First-principles data

crystal, symmetry, theory, result, experiment
triclinic ordered Si0.25Ge0.75O2, "P1, #1", GGA-PBEsol, theoretical density 2.696 g/cm³; unit cell dimension a 5.130 Å; length of lattice vector b 7.266 Å; cell parameter along the c axis 7.366 Å; avg. distance from Si to its 4 NNs 1.637 Å, -
trigonal NbO9Sr3Ta2, "P-3m1, #164", r²SCAN, theoretical density 7.256 g/cm³; avg. NN distance rNN 2.169 Å; unit cell dimension a 5.706 Å; cell parameter along the c axis 6.994 Å; avg. distance from Ta to its 6 NNs 2.006 Å; avg. distance from Nb to its 6 NNs 2.042 Å, -
trigonal Al6As5Sb, "P31m, #157", GGA-PBEsol, theoretical density 3.815 g/cm³; avg. NN distance rNN 2.476 Å; unit cell dimension a 7.037 Å; cell parameter along the c axis 6.681 Å; avg. distance from Sb to its 4 NNs 2.638 Å; avg. distance from As to its 4 NNs 2.467 Å, -
rhombohedral Al3O6Sc, "R3, #146", GGA-PBEsol, theoretical density 3.986 g/cm³; avg. NN distance rNN 1.888 Å; unit cell dimension a 4.921 Å; cell parameter along the c axis 13.22 Å; avg. distance from Al to its 6 NNs 1.930 Å, -
trigonal AgCr2K2O8Rb, "P-3m1, #164", GGA-PBE, theoretical density 3.477 g/cm³; avg. NN distance rNN 1.957 Å; unit cell dimension a 5.989 Å; cell parameter along the c axis 7.742 Å; mean nearest-neighbour distance of K 2.684 Å; mean nearest-neighbour distance of Rb 3.029 Å, -
trigonal BaO9Sn3Sr2, "P-3m1, #164", GGA-PBE, theoretical density 6.406 g/cm³; avg. NN distance rNN 2.221 Å; unit cell dimension a 5.836 Å; cell parameter along the c axis 7.142 Å; avg. distance from Ba to its 12 NNs 2.938 Å; avg. distance from Sr to its 12 NNs 2.907 Å, -
Si2GeC, P63mc, GGA-PBE, theoretical density 3.774 g/cm³; avg. NN distance rNN 2.050 Å; unit cell dimension a 3.471 Å; cell parameter along the c axis 11.88 Å; avg. distance from C to its 4 NNs 2.034 Å; avg. distance from Ge to its 4 NNs 2.313 Å, -
L12 NiPt3, "Pm-3m, #221", GGA-PBEsol, theoretical density 19.14 g/cm³; avg. NN distance rNN 2.703 Å; unit cell dimension a 3.823 Å; avg. distance from Ni to its 12 NNs 2.703 Å; avg. distance from Pt to its 12 NNs 2.703 Å, -
orthorhombic Al6Co2Cu3Rh, "Cmmm, #65", GGA-PBEsol, theoretical density 6.380 g/cm³; avg. NN distance rNN 2.510 Å; unit cell dimension a 5.825 Å; length of lattice vector b 17.58 Å; cell parameter along the c axis 2.915 Å; avg. distance from Cu to its 8 NNs 2.529 Å, -
trigonal AlBe2Ni3, "P-3m1, #164", GGA-PBE, theoretical density 6.055 g/cm³; avg. NN distance rNN 2.299 Å; unit cell dimension a 3.838 Å; cell parameter along the c axis 4.753 Å; avg. distance from Be to its 8 NNs 2.346 Å; avg. distance from Al to its 8 NNs 2.388 Å, -
rhombohedral ordered InAl0.25Ga0.75O3, "R3, #146", GGA-PBE, theoretical density 6.551 g/cm³; avg. NN distance rNN 1.986 Å; unit cell dimension a 5.291 Å; cell parameter along the c axis 27.83 Å; avg. distance from Al to its 6 NNs 1.977 Å; avg. distance from Ga to its 6 NNs 2.048 Å, -
orthorhombic B4MgSc, "Immm, #71", GGA-PBE, theoretical density 3.153 g/cm³; avg. NN distance rNN 2.017 Å; unit cell dimension a 3.117 Å; length of lattice vector b 5.341 Å; cell parameter along the c axis 7.118 Å; avg. distance from Mg to its 12 NNs 2.533 Å, -
cubic Ag3GaLi4Mg8, "Pm-3m, #221", GGA-PBE, theoretical density 3.431 g/cm³; avg. NN distance rNN 2.883 Å; unit cell dimension a 6.679 Å; avg. distance from Ag to its 8 NNs 2.886 Å; avg. distance from Ga to its 8 NNs 2.910 Å, -
monoclinic Ge3MoSi3W2, "C2, #5", GGA-PBEsol, theoretical density 10.04 g/cm³; avg. NN distance rNN 2.598 Å; unit cell dimension a 4.677 Å; length of lattice vector b 8.108 Å; cell parameter along the c axis 6.684 Å; conventional unit cell angle β 90.05 deg, -
monoclinic ordered Sn1.2Ge1.6Si0.2C, "Pm, #6", GGA-PBEsol, theoretical density 5.764 g/cm³; avg. NN distance rNN 2.218 Å; unit cell dimension a 6.690 Å; length of lattice vector b 3.761 Å; cell parameter along the c axis 15.98 Å; conventional unit cell angle β 98.08 deg, -
monoclinic ordered Mg0.4Cd0.4Hg0.2S0.2Se0.8, "Pm, #6", GGA-PBEsol, theoretical density 5.095 g/cm³; avg. NN distance rNN 2.564 Å; unit cell dimension a 7.310 Å; length of lattice vector b 4.249 Å; cell parameter along the c axis 17.40 Å; conventional unit cell angle β 97.64 deg, -
LiSc3, Pm-3m, GGA-PBEsol, theoretical density 2.630 g/cm³; avg. NN distance rNN 3.163 Å; unit cell dimension a 4.474 Å; avg. distance from Sc to its 12 NNs 3.163 Å; avg. distance from Li to its 12 NNs 3.163 Å, -
orthorhombic Ge6MoW2, "C222, #21", DFT-LDA, theoretical density 11.38 g/cm³; avg. NN distance rNN 2.620 Å; unit cell dimension a 4.749 Å; length of lattice vector b 8.241 Å; cell parameter along the c axis 6.709 Å; avg. distance from Ge to its 10 NNs 2.696 Å, -
monoclinic ordered Ta0.5Nb0.5N, "C2, #5", GGA-PBEsol, theoretical density 11.76 g/cm³; avg. NN distance rNN 2.200 Å; unit cell dimension a 4.084 Å; length of lattice vector b 10.22 Å; cell parameter along the c axis 6.457 Å; conventional unit cell angle β 108.4 deg, -
tetragonal B2CFeLuNi, "I-4m2, #119", DFT-LDA, theoretical density 8.904 g/cm³; avg. NN distance rNN 1.823 Å; avg. distance from Ni to its 4 NNs 2.034 Å; avg. distance from Fe to its 4 NNs 2.034 Å, -
monoclinic NbS2Se4TaW, "Cm, #8", PBE+D3(BJ), theoretical density 7.765 g/cm³; avg. NN distance rNN 2.490 Å; unit cell dimension a 15.85 Å; length of lattice vector b 3.334 Å; cell parameter along the c axis 7.240 Å; conventional unit cell angle β 110.5 deg, -
Ag4Bi4Se7S, R3m, GGA-PBEsol, theoretical density 8.196 g/cm³; avg. NN distance rNN 2.809 Å; unit cell dimension a 8.228 Å; cell parameter along the c axis 19.20 Å; avg. distance from Se to its 6 NNs 2.875 Å; avg. distance from S to its 6 NNs 2.807 Å, -
monoclinic ordered Mg0.1Cd0.1Zn0.8Se, "Pm, #6", GGA-PBEsol, theoretical density 5.185 g/cm³; avg. NN distance rNN 2.449 Å; unit cell dimension a 6.962 Å; length of lattice vector b 4.033 Å; cell parameter along the c axis 16.69 Å; conventional unit cell angle β 97.90 deg, -
orthorhombic Be3Ti, "Immm, #71", GGA-PBE, theoretical density 2.940 g/cm³; avg. NN distance rNN 2.229 Å; unit cell dimension a 2.333 Å; length of lattice vector b 4.262 Å; cell parameter along the c axis 8.510 Å; avg. distance from Be to its 12 NNs 2.488 Å, Be3Ti (R-3m): density = 3.008 g/cm³ (X-ray density)